Formula, Symmetry, Case, measured, Theory, Remark, Result
ordered Hf0.5Zr0.5Se2I2, P1, -, -, HSE06+D3, doubtful: two programs disagree under rev-vdW-DF2, lattice constant c 7.973 Å
CoNiAl, I4_1md, "Ge incorporated on the Al sublattice (Ge_Al) (next to 2 Al, 6 Co and 4 Ni), 25% Ge", -, r²SCAN, doubtful: two programs disagree under PBEsol, lattice constant c 22.30 Å
K2NaPb2Cl8, P-1, -, -, r²SCAN, doubtful: two programs disagree under PBEsol, lattice constant c 8.761 Å
PbSn2Se2Te, P3m1, "Ga substituting for Sn (next to 3 Se and 3 Te), 1 in 8", -, r²SCAN, "doubtful: the cells may differ in a second way, such as a distortion that only some of them made, so their differences needn't come from the stated change", lattice constant c 10.85 Å; mean distance from the doped site to its 6 nearest neighbours 3.050 Å
BaZrN2, I-42d, "C incorporated on the N sublattice (C_N), 25% C", -, r²SCAN, -, lattice constant c 8.577 Å; mean distance from the doped site to its 2 nearest neighbours 2.218 Å; change in volume per atom 3.132 %
ordered PbSe0.5Te0.5, Imma, "Sb incorporated on the Te sublattice (Sb_Te) (site 2 of 2), 25% Sb", -, r²SCAN, doubtful, lattice constant c 8.944 Å
MgIn2Bi, P4/mmm, "Tl incorporated on the In sublattice (Tl_In), 1 in 16", -, r²SCAN, -, lattice constant c 5.501 Å; mean distance from the doped site to its 12 nearest neighbours 3.477 Å; change in volume per atom 0.565 %
ordered Sr0.5Ca0.5TiN2, P4mm, "S incorporated on the N sublattice (S_N) (site 3 of 3), 1 in 16", -, r²SCAN, -, lattice constant c 7.609 Å; mean distance from the doped site to its 4 nearest neighbours 2.377 Å; change in volume per atom 3.639 %
HP3-SiS2, -, "Li incorporated on the Si sublattice (Li_Si), 1 in 8", -, r²SCAN, -, lattice constant c 9.129 Å; mean distance from the doped site to its 4 nearest neighbours 2.529 Å; change in volume per atom 0.473 %
H3OBr, R3m, "Cl incorporated on the O sublattice (Cl_O), 1 in 9", -, r2SCAN+D3(BJ), doubtful, lattice constant c 9.317 Å
ordered Mg0.5Zn0.5Ga3, P4/mmm, "Sn incorporated on the Ga sublattice (Sn_Ga) (next to 8 Ga, 2 Mg and 2 Zn), 1 in 24", -, r²SCAN, -, lattice constant c 8.071 Å; change in volume per atom 2.965 %
Cu3AsSe4, I-42m, "Sb incorporated on the Cu sublattice (Sb_Cu) (site 2 of 2), 1 in 12", -, r²SCAN, -, lattice constant c 11.61 Å; mean distance from the doped site to its 4 nearest neighbours 2.736 Å; change in volume per atom 3.003 %
HgGe2S2, R-3m, "Se incorporated on the S sublattice (Se_S), 1 in 14", -, r²SCAN, doubtful: two programs disagree under PBEsol, lattice constant c 32.42 Å
Na2O, P-3m1, -, -, PBEsol, doubtful, lattice constant c 4.871 Å
CaZr2Ir2, Fmmm, -, -, r²SCAN, -, lattice constant c 11.03 Å; density 8.977 g/cm³; mean distance to the nearest neighbour 2.793 Å; mean distance from Zr to its 4 nearest neighbours 2.695 Å
scheelite-type CaMoO4, I4_1/a, "Ge incorporated on the O sublattice (Ge_O), 1 in 16", -, HSE06, -, lattice constant c 11.59 Å; mean distance from the doped site to its nearest neighbour 2.009 Å; change in volume per atom 16.86 %
TlHgInBr6, P312, -, -, r²SCAN, doubtful: two programs disagree under PBEsol, lattice constant c 7.207 Å
Cu3AsS4, I-42m, "Sn incorporated on the Cu sublattice (Sn_Cu) (site 1 of 2), 1 in 12", -, r²SCAN, -, lattice constant c 10.91 Å; mean distance from the doped site to its 4 nearest neighbours 2.464 Å; change in volume per atom 4.271 %
BaNi3Ga2, P-1, "Rb incorporated on the Ba sublattice (Rb_Ba), 1 in 4", -, r²SCAN, "doubtful: the cells may differ in a second way, such as a distortion that only some of them made, so their differences needn't come from the stated change", lattice constant c 8.084 Å
LiCd2ScTe4, Fmm2, -, -, PBEsol, -, lattice constant c 12.75 Å; density 4.900 g/cm³; mean distance to the nearest neighbour 2.763 Å; mean distance from Cd to its 4 nearest neighbours 2.819 Å
HfPtGe, P31m, "Ir incorporated on the Pt sublattice (Ir_Pt), 1 in 9", -, r²SCAN, -, lattice constant c 3.887 Å; change in volume per atom -0.108 %
Sn2TiTe5Se, Cm, -, -, rev-vdW-DF2, doubtful, lattice constant c 5.819 Å
trigonal silver fulminate (AgNCO), R-3, "Zn incorporated on the Ag sublattice (Zn_Ag), 1 in 6", -, r²SCAN, -, lattice constant c 5.681 Å; mean distance from the doped site to its 2 nearest neighbours 2.053 Å; change in volume per atom -1.991 %
LiOH, P4/nmm, -, "a = 3.56, c = 4.34 Å (tetragonal)", r2SCAN+D3(BJ), doubtful, lattice constant c 4.115 Å